Computed values

DFT (PBEsol) predicts that GaO3Si (P-31m) has a computed smallest direct gap of 3.517 eV.

HSE06 hybrid DFT predicts that B2Al2N3As (Pmm2) has a formation enthalpy of -0.48 eV atom⁻¹.

rVV10 predicts that BiGaO3 (R-3) (remark: doubtful: it relaxed to a cell whose proportions differ from the given one's by over 8%) has a hole effective mass mh* harmonically averaged over directions of 1.283 m₀, a Voigt–Reuss–Hill shear modulus of 33.51 GPa, a Young's modulus E in the Hill approximation of 84.34 GPa, an elastic constant C11 of 184.5 GPa and an elastic constant C12 of 79.94 GPa.

r2SCAN meta-GGA predicts that CaO4Zn3 (Amm2) (remark: doubtful) has a hole effective mass mh* harmonically averaged over directions of 0.844 m₀.

HSE06 hybrid DFT predicts that α-Al4C4Si (+1.5% (0001) biaxial strain, out-of-plane dimension fixed) (remark: without LO-TO splitting) has a highest Γ-point phonon frequency of 923 cm^-1.

BEEF-vdW gives AlPdSi2Y (I-4m2) a formation enthalpy of -0.68 eV atom⁻¹.

PET-OMat-S (machine-learned potential) gives Re5V3 (P4/mmm) a bulk modulus B0 of 285 GPa.

r²SCAN+D3(BJ)-ATM gives GeMgO4Zn (Imma) a static dielectric constant of 9.9.

r2SCAN meta-GGA predicts that AlPS4 (I-4) has a lattice parameter along the a axis of 5.591 Å, a lattice parameter c of 8.707 Å, a calculated density of 2.272 g/cm³, an average nearest-neighbour interatomic distance of 2.085 Å, a shortest P–neighbor distance in the first coordination shell of 2.048 Å and a d_max from P to its first coordination shell of 2.048 Å.

r2SCAN meta-GGA predicts that AsCaGeRu2 (I4mm) has a density of electronic states g(E) within roughly 0.2 eV on either side of the Fermi level of 0.512 states/eV per atom, a polarization-averaged intraband plasma energy of 3.727 eV, an ab-plane unscreened plasma frequency of 3.492 eV, a Drude plasma energy ħω_p along the c axis of 4.158 eV, a ρ0λ averaged over transport directions of 15.91 10⁻¹⁶ Ω m² and a (ρλ)_ab of 18.75 10⁻¹⁶ Ω m².

optB86b-vdW predicts that AgCo2Ru (P3m1) (pressurized to 3 GPa) has a density of electronic states g(E) within roughly 0.2 eV on either side of the Fermi level of 0.939 states/eV per atom, an average band velocity magnitude at EF of 3.183 10⁵ m/s, a DOS spin polarization near EF of -4.26 % and a largest local magnetic moment (spin contribution) of 1.659 Bohr magnetons.

DFT (PBEsol) predicts that antiperovskite AlCLa3 has a density of electronic states g(E) within roughly 0.2 eV on either side of the Fermi level of 0.796 states/eV per atom.

r2SCAN meta-GGA predicts that In2N4ScY (P4/mmm) ((001) in-plane biaxial strain of +1.2%) has a computed smallest direct gap of 0.388 eV.

r²SCAN+SOC gives AsMo3P2 (P-6m2) a formation enthalpy of -0.56 eV atom⁻¹.

SevenNet-0+D3(BJ) (machine-learned potential) predicts that silicon dioxide (SiO2) (I4/m) has a min. optical phonon freq. at Γ (imag. as negative) of 220.0 cm^-1.

r2SCAN meta-GGA predicts that AgNi2V (P4/mmm) (with the lattice vectors of VPd2Ag) has an average nearest-neighbour interatomic distance of 2.605 Å and a Ni-site bond length averaged over the 12 nearest neighbours of 2.773 Å.